Compound, Case, Method, Remark, Result
atomic N coadsorbed with 7.8 preadsorbed CH per nm² on Ir(111), 1.03 nm² cell, r2SCAN+rVV10//rev-vdW-DF2, the same calculation in rev-vdW-DF2 missed its lab check on clean surfaces, formation energy referenced to gas-phase NH₃ and H₂ 1.30 eV; change in E_ads with respect to the pristine surface (positive = less strongly bound) 0.78 eV
single Ag adatom on free-standing monolayer h-BN with a six-atom ring vacancy, -, r2SCAN+rVV10, "not checked against measurements; the atom falls into the opening, which then holds it; leaving the opening costs more", activation energy for penetration of the sheet from the site where it lands 0.00 eV